Simulation summary

At the vdW-DF3-opt2 level, a neutral Zn vacancy (site 2 of 2) in MgHfRh4Zn2 (P4/mmm) (32-atom cell, from the pure elements) (remark: doubtful: it includes the strain energy of another functional's geometry) shows a ΔEf of 2.93 eV. According to GAM, a neutral native C interstitial (C_{i}) in V2Ti4C3N3 (P3m1) (48-atom cell, from the pure elements) (remark: doubtful: it includes the strain energy of another functional's geometry) has a ΔEf of 5.27 eV.